Calculated properties

* (N₂Se₂S)(CF₃SO₃) (P2₁/c): HSE06+D3 calculated minimum vertical gap between the valence and conduction bands 2.07 eV, crystal density 3.03 g/cm^3, signed distance to the hull of all other phases (positive above) 298 meV/atom
* ordered Mg₀.₅Hg₀.₅S (P4̄m2), (001) facet: r2SCAN (remark: may be polar) γ_surf 1.57 J m-2
* ordered BeSe₀.₅S₀.₅ (P4̄m2): r2SCAN modulus of rigidity (G) 63 GPa, elastic modulus (E) 153 GPa
* Au2Se3 (Fdd2): r²SCAN+rVV10 volume per atom 28.2 Å³/atom